According to HSE06+D3(BJ), a 2D slab of HfBiTe (bilayer, 180° twist, Te on top of Hf) has an average DOS within approximately ±0.2 eV of the Fermi level of 0.358 states/eV per atom.